Formula  Space group  Method  Calculated density [g/cm3]  Energy relative to competing phases [meV per atom]  Cohesive energy [eV/atom]
CuFeCr4Se8  F-43m  DFT (r2SCAN)  5.58  -13  3.78